EuNd₂S₄ in I4̄2d by r2SCAN+rVV10 -> E_f -2.47 eV/atom
Sb₂Se in P3̄m1 by rev-vdW-DF2 -> E_f -0.14 eV/atom